Computed values

Formula, Symmetry, Theory, Voigt–Reuss–Hill shear modulus [GPa], Isotropic Young's modulus in the Voigt–Reuss–Hill (VRH) scheme [GPa], Structural energy difference relative to the P3m1 form [meV atom⁻¹], Poisson's ratio νH in the Hill approximation, Longitudinal sound velocity vl (polycrystalline) [km/s], Polycrystalline shear wave velocity [km/s]
PbHgSe2, Pnma, PET-OMAD-S (machine-learned potential), 13.90, 36.11, -0.31, 0.299, 2.360, 1.264